DFT results

Task: estimate the a learned potential result for tetragonal PtGe$_{2}$O$_{6}$ (#136) (pair: Ge Pt).
Answer: energy cost of the most favorable two-atom site exchange from a machine learning interatomic potential, in cells relaxed by that potential and not by DFT 0.08 eV and MLIP energy of the most stable alternative ordering relative to the crystal (smallest cells, or any cell if clearly below the crystal, relaxed with the MLIP but not DFT) 0.0 meV/atom

Q: What does a learned potential give for cubic TiTa$_{3}$ (#225) (pair: Ta Ti)?
A: The energy cost of the most favorable two-atom site exchange from a machine learning interatomic potential, in cells relaxed by that potential and not by DFT is -0.16 eV and the MLIP energy of the most stable alternative ordering relative to the crystal (smallest cells, or any cell if clearly below the crystal, relaxed with the MLIP but not DFT) is -29 meV/atom.

Q: What does a learned potential give for tetragonal ordered ScIn$_{0.5}$Al$_{2.5}$ (#123) (pair: Al In)?
A: The energy cost of the most favorable two-atom site exchange from a machine learning interatomic potential, in cells relaxed by that potential and not by DFT is -0.04 eV and the MLIP energy of the most stable alternative ordering relative to the crystal (smallest cells, or any cell if clearly below the crystal, relaxed with the MLIP but not DFT) is -9 meV/atom.

Q: What does a learned potential give for Y9Sn4Se10 (Cmmm) (pair: Se Sn)?
A: The energy cost of the most favorable two-atom site exchange from a machine learning interatomic potential, in cells relaxed by that potential and not by DFT is 1.69 eV and the MLIP energy of the most stable alternative ordering relative to the crystal (smallest cells, or any cell if clearly below the crystal, relaxed with the MLIP but not DFT) is 73 meV/atom.

Q: What does a learned potential give for rhombohedral Al$_{4}$Si$_{4}$C$_{7}$ (#166) (pair: Al Si)?
A: The energy cost of the most favorable two-atom site exchange from a machine learning interatomic potential, in cells relaxed by that potential and not by DFT is -0.81 eV and the MLIP energy of the most stable alternative ordering relative to the crystal (smallest cells, or any cell if clearly below the crystal, relaxed with the MLIP but not DFT) is 0.0 meV/atom.

Q: What does a learned potential give for rhombohedral LiGa$_{2}$Al$_{4}$SnAs$_{7}$ (#160) (pair: Al Ga)?
A: The energy cost of the most favorable two-atom site exchange from a machine learning interatomic potential, in cells relaxed by that potential and not by DFT is 0.03 eV and the MLIP energy of the most stable alternative ordering relative to the crystal (smallest cells, or any cell if clearly below the crystal, relaxed with the MLIP but not DFT) is 0.0 meV/atom.

Q: What does a learned potential give for monoclinic Cs$_{2}$Cd$_{5}$SnSe$_{8}$ (#15) (pair: Cd Sn)?
A: The energy cost of the most favorable two-atom site exchange from a machine learning interatomic potential, in cells relaxed by that potential and not by DFT is 0.42 eV and the MLIP energy of the most stable alternative ordering relative to the crystal (smallest cells, or any cell if clearly below the crystal, relaxed with the MLIP but not DFT) is 0.0 meV/atom.

Task: estimate the a learned potential result for the dysprosium copper silicide DyCu2Si2 (I4/mmm) (pair: Cu Si).
Answer: energy cost of the most favorable two-atom site exchange from a machine learning interatomic potential, in cells relaxed by that potential and not by DFT 1.56 eV and MLIP energy of the most stable alternative ordering relative to the crystal (smallest cells, or any cell if clearly below the crystal, relaxed with the MLIP but not DFT) 156 meV/atom

Q: What does a learned potential give for trigonal TiTa$_{10}$Nb$_{3}$C$_{7}$ (#143) (pair: Nb Ta)?
A: The energy cost of the most favorable two-atom site exchange from a machine learning interatomic potential, in cells relaxed by that potential and not by DFT is 0.00 eV and the MLIP energy of the most stable alternative ordering relative to the crystal (smallest cells, or any cell if clearly below the crystal, relaxed with the MLIP but not DFT) is 0.0 meV/atom.

Q: What does a learned potential give for MgSnN2 (R-3m) (pair: Mg Sn)?
A: The energy cost of the most favorable two-atom site exchange from a machine learning interatomic potential, in cells relaxed by that potential and not by DFT is 0.63 eV and the MLIP energy of the most stable alternative ordering relative to the crystal (smallest cells, or any cell if clearly below the crystal, relaxed with the MLIP but not DFT) is 14 meV/atom.

Task: estimate the a learned potential result for orthorhombic Ca$_{2}$AgBiTe$_{4}$ (#65) (pair: Ag Ca).
Answer: energy cost of the most favorable two-atom site exchange from a machine learning interatomic potential, in cells relaxed by that potential and not by DFT 0.53 eV and MLIP energy of the most stable alternative ordering relative to the crystal (smallest cells, or any cell if clearly below the crystal, relaxed with the MLIP but not DFT) 81 meV/atom

Q: What does a learned potential give for trigonal ordered Cd$_{0.5}$Zn$_{0.5}$Te$_{0.5}$S$_{0.5}$ (#156) (pair: Cd Zn)?
A: The energy cost of the most favorable two-atom site exchange from a machine learning interatomic potential, in cells relaxed by that potential and not by DFT is 0.20 eV and the MLIP energy of the most stable alternative ordering relative to the crystal (smallest cells, or any cell if clearly below the crystal, relaxed with the MLIP but not DFT) is 36 meV/atom.

Task: estimate the a learned potential result for rhombohedral ScZr$_{4}$Os$_{5}$ (#166) (pair: Sc Zr).
Answer: energy cost of the most favorable two-atom site exchange from a machine learning interatomic potential, in cells relaxed by that potential and not by DFT 0.00 eV and MLIP energy of the most stable alternative ordering relative to the crystal (smallest cells, or any cell if clearly below the crystal, relaxed with the MLIP but not DFT) -1 meV/atom

Task: estimate the a learned potential result for Y3Pd7Au2 (P4/mmm) (pair: Au Pd).
Answer: energy cost of the most favorable two-atom site exchange from a machine learning interatomic potential, in cells relaxed by that potential and not by DFT -0.12 eV and MLIP energy of the most stable alternative ordering relative to the crystal (smallest cells, or any cell if clearly below the crystal, relaxed with the MLIP but not DFT) -5 meV/atom

Q: What does a learned potential give for 2H-AuAlO$_{2}$ (#194) (pair: Al Au)?
A: The energy cost of the most favorable two-atom site exchange from a machine learning interatomic potential, in cells relaxed by that potential and not by DFT is 7.81 eV and the MLIP energy of the most stable alternative ordering relative to the crystal (smallest cells, or any cell if clearly below the crystal, relaxed with the MLIP but not DFT) is 478 meV/atom.